Simulation summary

1. CoPt2 (001) in Cmcm, 5.7 Å film: optPBE-vdW (remark: doubtful: it includes the strain energy of another functional's geometry) surface energy per unit area 2.15 J/m^2
2. fluorite-type RaF2 (111), 11.0 Å film: r2SCAN surface energy per unit area 0.31 J/m^2
3. Cd3Zn2S3Te2 (100) in I-4m2, 8.4 Å film: N12 (remark: doubtful: it includes the strain energy of another functional's geometry) surface energy per unit area 0.21 J/m^2
4. Ba3In2Ge4 in C2/m, (110) surface, 8.4 Å film: HSE06 (remark: doubtful: it includes the strain energy of another functional's geometry) surface energy per unit area 0.59 J/m^2
5. Al2B2P3As in P3m1, (11-20) surface, 7.0 Å film: PBEsol surface energy per unit area 0.44 J/m^2
6. PdHg (110) in P213, 11.0 Å film: r2SCAN+SOC (remark: doubtful: it includes the strain energy of another functional's geometry) surface energy per unit area 0.87 J/m^2
7. Nb4AlGeC2 (11-20) in P-6m2, 4.7 Å film: r2SCAN surface energy per unit area 2.40 J/m^2
8. HT-TiPtGe in Pnma, (001) surface, 3.7 Å film: HSE06 (remark: doubtful: it includes the strain energy of another functional's geometry) surface energy per unit area 1.92 J/m^2
9. IrRh2Pt in R-3m, (11-20) surface, 12.2 Å film: HSE06 (remark: doubtful: it includes the strain energy of another functional's geometry) surface energy per unit area 2.66 J/m^2
10. Sc2Cu2In (100) in P4/mbm, 10.7 Å film: r2SCAN surface energy per unit area 1.59 J/m^2
11. TiTaNbMo6 (110) in Fmm2, 8.6 Å film: r2SCAN surface energy per unit area 3.05 J/m^2
12. Ti4MoC4 (001) in I4/m, 6.5 Å film: HSE06 (remark: doubtful: it includes the strain energy of another functional's geometry) surface energy per unit area 1.82 J/m^2